Task: estimate the PET-MAD-S 1.6+D3(BJ) (machine-learned potential) result for trigonal PdO$_2$ (No. 164).
Answer: average volume per atom 11.1 Å³/atom

Q: What does r2SCAN give for trigonal La$_2$BaSe$_3$ (No. 164) (+1.2% shear, axes [11$\bar{2}$0] and [0001])?
A: The average nearest-neighbour interatomic distance is 3.087 Å, the min. La–1NN distance is 3.037 Å and the largest La–ligand distance in the first coordination shell is 3.113 Å.

Task: estimate the vdW-DF3-opt2 result for alpha-Sn (No. 227) (+4.5% shear, axes [110] and [001]).
Answer: theoretical bandgap 0.00 eV
As measured, unstrained Sn (α, Fd-3m) has a band gap of 0.0 eV (0 K).

Task: estimate the LDA result for orthorhombic Al$_4$InN$_5$ (No. 44).
Answer: CBM effective mass 0.32 m₀